Simulation summary

NaScNb(PO4)3 in R3c, no. 161; DFT-r2SCAN; enthalpy of formation: -2.78 eV atom⁻¹
Au14ZnGa in Cmmm; DFT-r2SCAN; enthalpy of formation: -0.04 eV atom⁻¹
Sc4GeN3 in P6_3/mmc, no. 194; DFT-r2SCAN; enthalpy of formation: -1.83 eV atom⁻¹
Sc4GeC2Bi in P-6m2, no. 187; DFT-r2SCAN; enthalpy of formation: -0.77 eV atom⁻¹
Sc4RhAl12 in Im-3m; DFT-r2SCAN; enthalpy of formation: -0.55 eV atom⁻¹
C9H5N3S in P-1, no. 2; r2SCAN+rVV10; enthalpy of formation: 0.14 eV atom⁻¹
La4SnAsS2 in P2/m, no. 10; r2SCAN+rVV10; enthalpy of formation: -1.89 eV atom⁻¹
wurtzite mercury selenide; r2SCAN+rVV10; enthalpy of formation: -0.23 eV atom⁻¹ [measured: HgSe (F-43m): formation enthalpy -10.4 kcal/mol (298 K)]